DFT results

With DFT (r2SCAN), we obtain for Ti4ScSe8 (C2) a calculated VBM–CBM gap of 0.00 eV.